According to DFT-HSE06, a Sr₂PdCuAs₂(112̄0) slab (P6̄m2, #187) (4.2 Å thin film) (remark: doubtful: it includes the strain energy of another functional's geometry) has an E_surf of 0.89 J m⁻². According to DFT-PBEsol, Ga substituting for Pt in Pt2Si (I4/mmm) (6.25% Ga) has a near-Fermi-level density of states (DOS, window half-width ≈ 0.4 eV) of 0.354 states/eV per atom. According to DFT-PBEsol, a V₃S₄(110) slab (C2/m, #12) (6.1 Å thin film) (remark: not the ground state) has an E_surf of 1.07 J m⁻². According to DFT-HSE06, a Zr₃NbN₃(001) slab (Cmcm, #63) (6.9 Å thin film) has a computed energy gap of 0.00 eV. At the DFT-r2SCAN level, a Z-phase TaCrN(100) slab (P4/nmm, #129) (7.5 Å thin film) (remark: doubtful: it includes the strain energy of another functional's geometry) shows an E_surf of 3.63 J m⁻². According to r²SCAN+rVV10, the point defect Ga_Cd (site 3 of 8) in Cd₄SSe₃ (P3m1, #156) (on 1 of 24 sublattice sites) has a computed electronic gap between occupied and empty levels of 0.000 eV. At the DFT-HSE06 level, Ba₄Mg₄Pb₃Ge (I4mm, #107) shows a ΔEf of -0.60 eV atom⁻¹. According to rev-vdW-DF2, a sheet of HfS2Cl2 (C2/m) (2 layers) has a CBM depth below vacuum of 4.50 eV. According to HSE12, Ca₂CuF₈ (C2/m, #12) has a largest atomic spin magnetic moment of 0.600 μ_B. At the DFT-r2SCAN level, the neutral point defect V_La in CaLaCuSSe₂ (Cmcm, #63) (36-atom supercell) shows a mean radial shift ⟨Δr⟩ of the defect's first neighbours (negative if inward) of 0.024 angstrom and a largest host-atom relaxation distance of 0.155 angstrom. According to r²SCAN+rVV10, the (110) surface of ThNiPb (F-43m) (9.3 Å film) has a CBM depth below vacuum of 3.40 eV. At the PBEsol+DMFT level, a W₂Pt₄Ni₃(001) slab (C2/m, #12) (15.1 Å thin film) shows a largest screened d-shell local moment in the paramagnetic phase of 0.186 μ_B, a largest instantaneous d-shell magnetic moment of 1.052 μ_B and a quasiparticle mass enhancement of 1.270. According to DFT-PBEsol, a Co₂ZrGe₂(100) slab (I4/mmm, #139) (3.8 Å thin film) has an E_vac − EF of 4.45 eV. According to DFT-HSE06, the neutral point defect V_C (next to 1 Cr and 5 Ti) in CrTi₃C₂N₂ (P4mm, #99) (32-atom supercell) has a near-Fermi-level density of states (DOS, window half-width ≈ 0.4 eV) of 0.182 states/eV per atom, a spin polarization near the Fermi level of -17.21 %, a total magnetic moment per cell of 0.101 μ_B and a largest atomic spin magnetic moment of 2.651 μ_B. At the r²SCAN+SOC level, the (10-10) surface of C14 Laves phase ScTc2 (P63/mmc) (13.5 Å film) shows a near-Fermi-level density of states (DOS, window half-width ≈ 0.2 eV) of 0.899 states/eV per atom. At the DFT-HSE06 level, the point defect Br_S (site 2 of 4) in RbVP₂S₇ (C2, #5) (on 1 of 28 sublattice sites) shows a computed electronic gap between occupied and empty levels of 1.449 eV, a total magnetic moment per cell of 9 μ_B and a largest atomic spin magnetic moment of 2.538 μ_B. According to DFT-HSE06, a neutral O vacancy in Sr2TlSbO6 (R-3) (30-atom cell) has a computed maximum bandgap in the neighbourhood of the Fermi energy of 1.071 eV and a computed electronic gap between occupied and empty levels of 1.071 eV. According to mTASK, a neutral Cl vacancy in Li2HOCl (P4mm) (40-atom cell) has a computed electronic gap between occupied and empty levels of 4.333 eV. At the DFT-HSE06 level, the point defect Zn_In (site 3 of 3) in In₆As₅Sb (P4̄m2, #115) (dopant: Zn, 4.17%) shows a computed maximum bandgap in the neighbourhood of the Fermi energy of 0.232 eV and a computed electronic gap between occupied and empty levels of 0.000 eV. According to HSE12, a MgGeN₂(001) slab (P2₁/c, #14) (8.3 Å thin film) has a VBM depth below vacuum of 5.82 eV. At the DFT-HSE06 level, F substituting for O (2-fold site) in Bi2WO6 (P42/mnm) (1 in 24) (remark: doubtful: it includes the strain energy of another functional's geometry) shows a ΔE_sub of -0.22 eV. According to PET-OMat-S (machine-learned potential), Nb4Mo3Ru2 (P-3m1) has a bulk elastic modulus of 225 GPa. At the OFR2 level, Sr2CaAu (Cmcm) shows a near-Fermi-level density of states (DOS, window half-width ≈ 0.4 eV) of 0.946 states/eV per atom. According to optB86b-vdW, a neutral Sn-on-S antisite (site 4 of 7) in Sn4S7Te (Pm) (24-atom cell) has a near-Fermi-level density of states (DOS, window half-width ≈ 0.4 eV) of 0.233 states/eV per atom. According to DFT-r2SCAN, V₃Pd₆Cu₂Ag (Cmmm, #65) has a mean atomic volume of 14.1 A^3/atom. According to DFT-r2SCAN, MnRhIrSi (F-43m) has a mean atomic volume of 13.3 A^3/atom. According to DFT-r2SCAN, Fe5Co4Ge (C2/m) (remark: doubtful: two programs disagree under PBEsol) has a near-Fermi-level density of states (DOS, window half-width ≈ 0.2 eV) of 0.292 states/eV per atom. At the DFT-HSE06 level, the neutral point defect Se_Au in K₃AuSe₂ (R3̄c, #167) (24-atom supercell, referenced to the pure elements) (remark: doubtful: it includes the strain energy of another functional's geometry) shows a defect formation energy of 1.37 eV. At the r²SCAN+D3(BJ) level, BiSb7O4S8 (I4mm) shows a density of 5.762 g/cm3, a mean NN distance of 2.403 angstrom, an a of 5.438 angstrom, a unit cell dimension c of 26.93 angstrom, a mean interatomic distance between bismuth and its 4 nearest neighbouring atoms of 2.439 angstrom and a mean interatomic distance between antimony and its 4 nearest neighbouring atoms of 2.470 angstrom. At the DFT-PBEsol level, Mo₈Co₅Ir₃ (Fmm2, #42) shows a ΔEf of -0.12 eV atom⁻¹. According to DFT-r2SCAN, the point defect Ru_V in L12 VCo₃ (on 1 of 8 sublattice sites) has a near-Fermi-level density of states (DOS, window half-width ≈ 0.4 eV) of 0.956 states/eV per atom. According to AM05, a neutral Mg vacancy (next to 4 In and 6 Mg) in Mg7In2Ga (P3m1) (70-atom cell) has a near-Fermi-level density of states (DOS, window half-width ≈ 0.4 eV) of 0.372 states/eV per atom.